DFT results

(0 1 0) monoclinic SnGe<sub>4</sub>Se<sub>2</sub>Te<sub>3</sub> surface [Cm], 4.1 Å film by LDA → conduction band minimum below the vacuum level 4.16 eV
Ga<sub>3</sub>Te<sub>2</sub>Se, sheet by PBEsol (remark: doubtful) → conduction band minimum below the vacuum level 3.48 eV